Simulation summary

| formula | system | method | remark | total electron-impact ionization cross section at 100 eV [Å²] | total electron-impact ionization cross section at 200 eV [Å²] | total electron-impact ionization cross section at 500 eV [Å²] | total electron-impact ionization cross section at 1000 eV [Å²] |
|---|---|---|---|---|---|---|---|
| gaseous SiFBr | name: bromofluorosilylene | binary-encounter-Bethe (BEB) theory on G0W0 levels//ωB97X-D3(BJ) | not checked against measurements | 7.98 | 6.23 | 3.63 | 2.19 |
| gaseous InF3(py) | name: trifluoro(pyridine)indium | binary-encounter-Bethe (BEB) theory on G0W0 levels//ωB97X-D3(BJ) | not checked against measurements | 19.5 | 16.8 | 10.6 | 6.65 |
| gaseous AlBr3(C2H4) | name: tribromo(ethylene)aluminium | binary-encounter-Bethe (BEB) theory on G0W0 levels//ωB97X-D3(BJ) | not checked against measurements | 19.5 | 14.6 | 8.18 | 4.86 |